{"compound": "4H-SiC", "space_group": "P63mc, No. 186", "system": "W_i, 4H polytype, charge +2, atom: C with 3 Si at 1.85 to 1.93 Å and 1 W at 2.09 Å, 2.1 Å from the defect", "method": "r2SCAN ΔSCF", "remark": "such values missed their lab check", "ΔE_B(C 1s) relative to the same site in the perfect lattice [eV]": 0.97, "C 1s XPS chemical shift vs. the mean of all carbon sites in the defect-free crystal [eV]": 0.94, "C 1s initial-state CLS vs. the equivalent site in defect-free bulk [eV]": 1.59, "ΔE_B(C 1s) due to final-state effects (vs. the same site in the pristine host) [eV]": -0.62}
{"compound": "bare Si(100) p(2×2) surface with tilted dimers", "system": "C atom (bonded to O and Cr, and to Si of the surface) of intact adsorbed Cr(CO)6, surface coverage 0.85 nm⁻²", "method": "HSE06 ΔSCF on r2SCAN+rVV10 geometries", "remark": "not checked against measurements; less sure, as electrons probably drifted into a level that the hole pulls down", "change in carbon 1s binding energy from that of carbon bonded to oxygen and chromium in Cr(CO)6 vapor [eV]": -3.05}